Computed values

[r²SCAN+rVV10] Cs3Bi2I6Cl3 (space group P-3m1), (20-21) surface: surface energy = 0.18 J/m2
[r²SCAN+rVV10] Au₇Hg(110) slab (space group Fm3̄m): surface energy = 1.19 J/m2
[r²SCAN] Mn2FeSn3 (space group Cmmm), (010) surface: surface energy = 1.10 J/m2
[r²SCAN] TaPt4 (space group I4/m), (231) surface: surface energy = 2.04 J/m2
[r²SCAN] Ba₇Al₄Ge₉(130) slab (space group Fmm2): surface energy = 0.65 J/m2
[r²SCAN+rVV10] AgAlSiSe₄(101) slab (space group I4̄) (remark: may be polar): surface energy = 0.67 J/m2
[r²SCAN] Cu2GeSeS2 (space group Cc), (110) surface: surface energy = 0.43 J/m2
[r²SCAN] rock-salt KCl (space group Fm-3m), (110) surface: surface energy = 0.24 J/m2; vs expt.: KCl (Fm-3m): surface energy 0.11 J/m² (298 K)
[GGA-PBEsol] A15 Mo3Sn (space group Pm-3n), (100) surface: surface energy = 2.23 J/m2
[r²SCAN+rVV10] rhombohedral Ba₂BiSbO₆(112̄0) slab: surface energy = 0.90 J/m2
[r²SCAN] HfRhCu2 (space group I4/mmm), (111) surface: surface energy = 2.08 J/m2
[r²SCAN] Mg₁₅SnTe₈S₈(221̄) slab (space group C2): surface energy = 0.44 J/m2